Formula & Space group & System & Method & Remark & Calculated band gap [eV] & experiment \\
\hline
PdSe & P4$_2$/mmc & at 6 GPa & HSE06 & doubtful & 0.31 & PdSe (B34, P42/m): band gap 0.2 eV (polycrystal, thermal gap, n-type) \\
MnGa2In6 & P-62m & - & HSE12 & - & 0.00 & - \\